First-principles data

At the r2SCAN+rVV10 level, H2O adsorbed on a full inhibitor layer of (dimethylamino)trimethylsilane (bound by SiMe3(NMe2) + H* → SiC3H9* + C2H7N; 2.8 per nm²) on amorphous SiO2 with 4.1 OH per nm² (1.45 nm² cell) (remark: one patch of a glass that a learned potential made; the slab has a lower form) shows a Δμ per cell on adsorption (positive for positive end outward) of 0.06 e Å, a zero-point energy (ZPE) contribution to the adsorption energy of 0.08 eV and a harmonic entropy change of adsorption, ΔS_ads(250 °C, 1 bar) of -130 J/(mol K). According to r2SCAN+rVV10, bis(cyclopentadienyl)cobalt adsorbed on bare (110) face of tungsten (slab cell with a surface area of 1.13 nm²) (remark: the adsorbed molecule has a nearly broken bond) has a Δμ per cell on adsorption (positive for positive end outward) of 0.84 e Å, a Δφ on adsorption of -1.36 eV, a zero-point energy (ZPE) contribution to the adsorption energy of -0.03 eV and a harmonic entropy change of adsorption, ΔS_ads(250 °C, 1 bar) of -219 J/(mol K). According to r2SCAN+rVV10, butanethiol adsorbed on m-HfO2(-111) with surface chlorine in both bridging (6.9 nm⁻²) and terminal (2.3 nm⁻²) positions (slab cell with a surface area of 1.31 nm²) (remark: includes the strain of a crowded layer) has a Δμ per cell on adsorption (positive for positive end outward) of 0.08 e Å, a zero-point energy (ZPE) contribution to the adsorption energy of 0.03 eV and a harmonic entropy change of adsorption, ΔS_ads(250 °C, 1 bar) of -167 J/(mol K). According to r2SCAN+rVV10, tetraisopropoxohafnium adsorbed on amorphous Si3N4 with 4.3 NH2 and 4.3 NH per nm² (2.33 nm² cell) (remark: one patch of a glass that a learned potential made; the slab has a lower form) has a Δμ per cell on adsorption (positive for positive end outward) of 0.08 e Å, a zero-point energy (ZPE) contribution to the adsorption energy of 0.11 eV and a harmonic entropy change of adsorption, ΔS_ads(250 °C, 1 bar) of -299 J/(mol K). According to r2SCAN+rVV10, (benzene)(1,3-cyclohexadiene)ruthenium adsorbed on (3 NH2 + 1 NH3) per 4 top Al atoms on AlN(0001) (slab cell with a surface area of 1.00 nm²) (remark: the polar slab has an unscreened field) has a Δμ per cell on adsorption (positive for positive end outward) of -0.09 e Å, a zero-point energy (ZPE) contribution to the adsorption energy of 0.01 eV and a harmonic entropy change of adsorption, ΔS_ads(250 °C, 1 bar) of -178 J/(mol K). At the r2SCAN+rVV10 level, TiCl4 adsorbed on Cu2O(100) model of the Cu native oxide, with 5.6 bridging OH sites per nm² (slab cell with a surface area of 1.43 nm²) (remark: includes a rearrangement of the surface) shows a Δμ per cell on adsorption (positive for positive end outward) of -0.71 e Å, a zero-point energy (ZPE) contribution to the adsorption energy of 0.00 eV and a harmonic entropy change of adsorption, ΔS_ads(250 °C, 1 bar) of -164 J/(mol K). According to r2SCAN+rVV10, PCl3 adsorbed on amorphous Si2N2O functionalized with NH2 at 1.7/nm², OH at 3.4/nm² and NH at 3.4/nm² (slab cell with a surface area of 1.18 nm²) (remark: one patch of a glass that a learned potential made; the slab has a lower form) has a Δμ per cell on adsorption (positive for positive end outward) of -0.19 e Å, a zero-point energy (ZPE) contribution to the adsorption energy of 0.01 eV and a harmonic entropy change of adsorption, ΔS_ads(250 °C, 1 bar) of -154 J/(mol K). According to r2SCAN+rVV10, (3-aminopropyl)triethoxysilane adsorbed on amorphous Al2O3 with 7.2 OH per nm² (1.11 nm² cell) (remark: crowded by its periodic images; one patch of a glass that a learned potential made; the slab has a lower form) has a Δμ per cell on adsorption (positive for positive end outward) of 0.63 e Å, a zero-point energy (ZPE) contribution to the adsorption energy of 0.13 eV and a harmonic entropy change of adsorption, ΔS_ads(250 °C, 1 bar) of -254 J/(mol K). According to r2SCAN+rVV10, (tert-butyl)(dimethylamino)dimethylsilane adsorbed on bare (111) face of copper (slab cell with a surface area of 0.88 nm²) has a Δμ per cell on adsorption (positive for positive end outward) of 0.47 e Å, a Δφ on adsorption of -0.95 eV, a zero-point energy (ZPE) contribution to the adsorption energy of -0.05 eV and a harmonic entropy change of adsorption, ΔS_ads(250 °C, 1 bar) of -179 J/(mol K). At the r2SCAN+rVV10 level, SiCl4 adsorbed on p(2×2) asymmetric-dimer structure of clean Si(100) (slab cell with a surface area of 1.18 nm²) shows a Δμ per cell on adsorption (positive for positive end outward) of 0.17 e Å, a zero-point energy (ZPE) contribution to the adsorption energy of 0.01 eV and a harmonic entropy change of adsorption, ΔS_ads(250 °C, 1 bar) of -144 J/(mol K). According to r2SCAN+rVV10, H2 adsorbed on a full inhibitor layer of HCOOH (bound by HCOOH → CHO2* + ½ H2; 7.6 per nm²) on bare (0001) face of ruthenium (slab cell with a surface area of 1.57 nm²) has a Δμ per cell on adsorption (positive for positive end outward) of 0.01 e Å, a Δφ on adsorption of -0.02 eV, a zero-point energy (ZPE) contribution to the adsorption energy of 0.16 eV and a harmonic entropy change of adsorption, ΔS_ads(250 °C, 1 bar) of -121 J/(mol K). According to r2SCAN+rVV10, MoCl5 adsorbed on OH-covered wurtzite CoO(0001) (5.7 bridging OH/nm²) as a model for the native oxide on Co (slab cell with a surface area of 1.40 nm²) (remark: includes a rearrangement of the surface) has a Δμ per cell on adsorption (positive for positive end outward) of -0.80 e Å, a zero-point energy (ZPE) contribution to the adsorption energy of 0.04 eV and a harmonic entropy change of adsorption, ΔS_ads(250 °C, 1 bar) of -184 J/(mol K). At the r2SCAN+rVV10 level, (1-ethyl-1,4-cyclohexadiene)(ethylbenzene)ruthenium adsorbed on amorphous TiO2 with 4.1 OH per nm² (1.46 nm² cell) (remark: crowded by its periodic images; one patch of a glass that a learned potential made) shows a Δμ per cell on adsorption (positive for positive end outward) of 0.54 e Å, a zero-point energy (ZPE) contribution to the adsorption energy of 0.05 eV and a harmonic entropy change of adsorption, ΔS_ads(250 °C, 1 bar) of -199 J/(mol K). At the r2SCAN+rVV10 level, (dimethylamino)trimethylsilane adsorbed on a-InGaZnO4 with an OH site density of 6.9 sites/nm² (slab cell with a surface area of 1.16 nm²) (remark: one patch of a glass that a learned potential made; the slab has a lower form) shows a Δμ per cell on adsorption (positive for positive end outward) of 0.18 e Å, a zero-point energy (ZPE) contribution to the adsorption energy of 0.06 eV and a harmonic entropy change of adsorption, ΔS_ads(250 °C, 1 bar) of -214 J/(mol K). According to r2SCAN+rVV10, butylphosphonic acid adsorbed on bare (111) face of platinum (slab cell with a surface area of 1.07 nm²) (remark: its electronic state is in doubt) has a Δμ per cell on adsorption (positive for positive end outward) of 0.64 e Å, a Δφ on adsorption of -1.09 eV, a zero-point energy (ZPE) contribution to the adsorption energy of -0.04 eV and a harmonic entropy change of adsorption, ΔS_ads(250 °C, 1 bar) of -212 J/(mol K). At the r2SCAN+rVV10 level, HfCl4 adsorbed on 4H-SiC(0001), with one OH on each top Si atom (0.98 nm² cell) (remark: on the hexagonally stacked one of this polytype's two terraces) shows a Δμ per cell on adsorption (positive for positive end outward) of -1.01 e Å, a zero-point energy (ZPE) contribution to the adsorption energy of -0.02 eV and a harmonic entropy change of adsorption, ΔS_ads(250 °C, 1 bar) of -195 J/(mol K).